- Ta2Nb2C3 (31-1) surface (C2/m): r²SCAN surface energy 2.1 J/m²
- Ti2GeSi (P21/m), (100) surface: r²SCAN surface energy 1.6 J/m²
- CaMg40Zn7N32 (Imm2), (121) surface: r²SCAN (remark: may be polar) surface energy 1.4 J/m²
- ZrMoMn (130) surface (Cmcm): r²SCAN surface energy 2.3 J/m²
- Fe2Pt5 (C2/c), (101) surface: r²SCAN surface energy 1.8 J/m²
- TiWTc2 (210) surface (Fm-3m): r²SCAN surface energy 3.5 J/m²
- Ni2As (131) surface (Cmc21), no spin: r²SCAN (remark: perhaps lowered by a distortion) surface energy 1.2 J/m²
- TaNb5C4 (11-1) surface (C2/m): r²SCAN surface energy 2.6 J/m²
- CuFe8Ga7Te8O48 (0001) surface (P312): r²SCAN surface energy 1.0 J/m²
- Ta2Co3Si (P63/mmc), (11-21) surface: r²SCAN surface energy 2.9 J/m²
- NaBiTe2 (10-11) surface (R-3m): r²SCAN surface energy 0.3 J/m²
- Sc2Nb3Si3 (100) surface (Amm2): r²SCAN surface energy 2.0 J/m²
- Ti5Ir3 (110) surface (P4/mmm): r²SCAN surface energy 2.1 J/m²
- NdIrSi3 (I4mm), (110) surface: r²SCAN surface energy 1.5 J/m²
- Ru2B3 (10-12) surface (P63/mmc): LDA surface energy 3.3 J/m²
- In3AsO7 (C2221), (011) surface: r²SCAN surface energy 1.1 J/m²